{"compound": "initially bare TiN(100), after 11.2 exchanges per nm² of N for 2 O", "system": "one impact of a neutral 25 eV Ar atom, incident along the normal, aimed at a point 0.1 Å from the highest Ti atom, on a line that passes 0.10 Å from Ti at the top and 1.69 Å from O 0.4 Å above the top, slab at 0 K, at the moment of the greatest force on the projectile", "method": "RPBE on r2SCAN geometries", "remark": "not checked against measurements; one trajectory, not a mean", "E_pot − E_pot(slab at rest, projectile at ∞) [eV]": 16.42}
{"compound": "atomic N adsorbed on α-cristobalite SiO2(101) with 4.9 Cl per nm²", "system": "coverage 0.61 per nm², reacted: NCl (with Cl from the surface, on Si)", "method": "HSE06-D3//r2SCAN+rVV10", "remark": "not checked against measurements; other products may be lower", "ΔE_ads, reactive, from the gas phase (exothermic < 0) [eV]": -1.48}
{"compound": "surface-hydroxylated m-HfO2(-111) (2.3 OH_t and 2.3 OH_br per nm²)", "system": "I atom (bonded to Hf of the surface; accepting 2 H bonds from O) of reacted SiI4 (split into I3Si (on Hf and O) and I (on Hf)), adsorbate coverage of 0.76 per nm²", "method": "r2SCAN ΔSCF on r2SCAN+rVV10 geometries", "remark": "its lab check passed, but had no case like this; other products may be lower", "I 3d5/2 BE (vs. E_vac of the adsorbate-free surface, one-point calibration to experiment) [eV]": 623.61}
{"compound": "AlCl adsorbed on Al-terminated NiAl(100)", "method": "detailed balance with unit sticking on rev-vdW-DF2", "remark": "this method missed its lab check on binding energies", "log10 k_des(200 °C) in s⁻¹": -11.5, "log10 k_des(300 °C) in s⁻¹": -6.8, "log10 k_des(400 °C) in s⁻¹": -3.5}
{"compound": "non-centrosymmetric orthorhombic Pca21 Hf0.5Zr0.5O2 co-substituted with N on 3.12% of the anion positions and F on 3.12% of the anion positions", "system": "σ = 0, single SQS configuration, Hf16Zr16O60N2F2", "method": "r²SCAN", "remark": "not checked against measurements", "Hill-averaged bulk modulus [GPa]": 216, "VRH shear modulus [GPa]": 110}
{"compound": "(111)-oriented germanium in which every top surface atom carries one H atom", "system": "etch step (*Ge)GeHCl2 → *GeH + GeCl2(g) (GeCl2 leaving), simulation cell of 1.25 nm²", "method": "HSE06-D3(BJ)//r2SCAN+rVV10 with a CCSD(T) cluster correction", "remark": "r2SCAN+rVV10 missed its lab check on barriers", "kinetic barrier [eV]": 1.83}
{"compound": "N_O defect in a-In-Ga-O (In/Ga = 1/5)", "system": "site mean, EF set to the CBM, μ values = ½E(N2) and ½E(O2)", "method": "r²SCAN", "remark": "a learned potential made the glass; not checked against measurements, and a related check on crystals missed; a single hole may be bound too weakly", "E^f (q = 0) [eV]": 4.50}
{"compound": "defect complex of an oxygen vacancy and an added sulfur atom near the a-Al2O3/a-In3GaZn2O8 heterointerface", "system": "distance from interface 1 into the amorphous Al2O3: 0.4 Å", "method": "r²SCAN", "remark": "one site in one model; a metastable level in HSE06; the glass itself may hold the carrier; the passivant doesn't stay bonded at the defect; includes a wider rearrangement of the stack; its depth differs with its charge; the same calculation in HSE06 missed its lab check", "+6/+5 CTL referenced to the VBM of amorphous In3GaZn2O8 [eV]": 0.32}